crystal  space group  case  theory  remark  result
Sc4Ir2Pt  R-3m, No. 166  -  MACE-MPA-0 (machine-learned potential)  without LO-TO splitting  highest phonon wavenumber at q = 0 (without LO–TO splitting) 237 cm-1
CaMg5As4  P-3m1, No. 164  -4.5% isotropic strain within the (10-10) plane  HSE06  -  cell volume per atom 21.0 Å^3/atom